First-principles data

With DFT-HSE06, we obtain for Bi at the Y position (BiY) in Y₂Pd₉Te [P4/mmm, #123] (1 in 4) a DOS within ~0.4 eV of E_F of 0.338 states/eV per atom.
Calculations on a neutral Zr vacancy in Sc2HfZr4Ti [P4/mmm] (32-atom cell) with r²SCAN+D3(BJ) yield a DOS within ~0.4 eV of E_F of 1.380 states/eV per atom.
With DFT-HSE06, we obtain for TaZn₃ [P6̄m2, #187] a DOS within ~0.4 eV of E_F of 0.408 states/eV per atom.
With DFT-r2SCAN, we obtain for C at the N position (CN) (site 2 of 2) in Zr₄AuN₃ [P6₃/mmc, #194] (1 in 18) a DOS within ~0.4 eV of E_F of 0.395 states/eV per atom.
Calculations on TiMo3Se7Te [P1] with OFR2 yield a DOS within ~0.4 eV of E_F of 0.398 states/eV per atom.
With DFT-r2SCAN, we obtain for a neutral Si monovacancy (VSi) in CaPt₃Si [I4mm, #107] (25-atom cell) a DOS within ~0.4 eV of E_F of 0.295 states/eV per atom.
Calculations on UFe₃B₂ [P6/mmm, #191] with DFT (LDA) yield a DOS within ~0.4 eV of E_F of 0.888 states/eV per atom.
With r²SCAN+D3(BJ)-ATM+SOC, we obtain for Ti3TaGe2Si6 [C222] a DOS within ~0.4 eV of E_F of 0.264 states/eV per atom.